Calculated properties

[r²SCAN] La2MnFeO6 (No. 123), under 5 GPa: DOS at the Fermi level = 0.265 states/eV per atom, DOS spin polarization near EF = -39.71 %
[LAK] HfZrN (No. 65), under 8 GPa: DOS at the Fermi level = 0.387 states/eV per atom
[WC] NiCu (No. 141), biaxially strained by +1.5% in the (001) plane: DOS at the Fermi level = 1.038 states/eV per atom, Fermi-surface average of vF = 1.930 10⁵ m/s
[GGA-PBEsol] MnCoNi6 (No. 123), biaxially strained by +0.8% in the (001) plane: DOS at the Fermi level = 1.096 states/eV per atom, DOS spin polarization near EF = -65.30 %, largest atomic spin magnetic moment = 3.189 μB, ΔE vs. the undeformed cell = 0.995 meV per atom, half-trace of the in-plane stress tensor (compression negative) = 2.253 GPa
[GGA-PBE] tantalum carbide (TaC) (No. 187), fixed WC cell: DOS at the Fermi level = 0.690 states/eV per atom, Fermi-surface average of vF = 4.352 10⁵ m/s
[GGA-PBE] TaNbC (No. 156), biaxially strained by +3% in the (11-20) plane: DOS at the Fermi level = 0.230 states/eV per atom, ΔE vs. the undeformed cell = 36.34 meV per atom, half-trace of the in-plane stress tensor (compression negative) = 13.29 GPa
[GGA-PBEsol] MnCuF4 (No. 65): DOS at the Fermi level = 0.464 states/eV per atom, DOS spin polarization near EF = 100 %, largest atomic spin magnetic moment = 4.166 μB
[GGA-PBE] ZnCdO2 (No. 123): DOS at the Fermi level = 0.044 states/eV per atom
[BLYP] antiperovskite Fe3NiN, +0.75% [110] uniaxial strain: DOS at the Fermi level = 0.910 states/eV per atom, DOS spin polarization near EF = -57.79 %, largest atomic spin magnetic moment = 2.304 μB
[DFT-LDA] Ge2ScGaTe5 (No. 156), under 3 GPa: DOS at the Fermi level = 0.405 states/eV per atom
[r2SCAN+rVV10] Ga2TeS (No. 166): DOS at the Fermi level = 0.415 states/eV per atom, Fermi-surface average of vF = 9.647 10⁵ m/s
[GGA-PBE] TiV3O6 (No. 146): DOS at the Fermi level = 0.619 states/eV per atom, DOS spin polarization near EF = 33.12 %, largest atomic spin magnetic moment = 1.563 μB